Q: What does DFT-r2SCAN give for MgLi4Sb2 (space group #166)?
A: The volume is 20.1 Å³/atom.

Q: What does r2SCAN with spin-orbit coupling, by independent particles and with the shift to HSE06's gap, where absorption reaches 1 per μm give for Hg6(PF6)Te4F3 (space group I4/m) (gap: HSE06, wavelength: 589, thickness: 500)?
A: The photon energy at which absorption reaches 1 per μm with spin-orbit coupling is 3.35 eV.

Q: What does DFT-r2SCAN give for Li2AuSb (space group F-43m)?
A: The formation energy is -0.58 eV/atom.

Q: What does DFT-r2SCAN give for In3O6B (space group #146)?
A: The calculated band gap is 1.52 eV.

Q: What does Boltzmann equation in PET-OMat, on a structure that the potential relaxed and DFT didn't give for YbB2Se4 (space group #66) (temperature: 300, grain: 50)?
A: The share of the lattice thermal conductivity that is tunnelling between modes at 300 K by the Boltzmann equation in a learned potential is 4 %, the share of the heat-carrying phonons' scattering that is by four-phonon collisions at 300 K by the Boltzmann equation in a learned potential is 4 %, the free path beyond which half of the heat is carried at 300 K by the Boltzmann equation in a learned potential is 22.3 nm and the mean lattice thermal conductivity in grains of 50 nm at 300 K by the Boltzmann equation in a learned potential is 1.88 W/(m K).

Q: What does r2SCAN+rVV10 give for Al3BC (space group #194)?
A: The calculated band gap is 0.68 eV.

Q: What does DFT-r2SCAN give for the (11-21) face of AlMgLiH6 (space group #150)?
A: The surface energy is 0.61 J/m2.

Task: estimate the r2SCAN, of the electrons alone, at long wavelengths result for IrAsTe (space group #198).
Answer: refractive index 4.132 and birefringence 0.000

Task: estimate the DFT-r2SCAN result for Nb6Sc2C7 (space group #212) (ISPIN = 1).
Answer: density 6.57 g/cm³, cohesive energy 7.43 eV/atom and states at Fermi level 0.268 per eV per atom

Q: What does a learned potential, which relaxed it where DFT didn't give for Ni2Si3P7 (space group #6)?
A: The volume, as a learned potential alone relaxes it is 16.85 Å³ per atom, the formation energy, as a learned potential alone relaxes it is -0.217 eV per atom and the energy above rivals, as a learned potential alone relaxes it is 91 meV per atom.

Q: What does DFT-r2SCAN give for MoSe2S2 (space group R-3)?
A: The formation energy is -0.07 eV/atom.

Q: What does r2SCAN+D4 give for CuSe2Cl (space group #14)?
A: The density-of-states mass of the electrons is 1.02 mₑ, the electrons' least distance to the next band, among the states near their edge is 0.20 eV, the electron mass in the lightest direction is 0.68 mₑ, the electron mass in the heaviest direction is 2.15 mₑ, the electrons' distance to the next band at their edge is 0.46 eV and the density-of-states mass of the holes is 3.36 mₑ.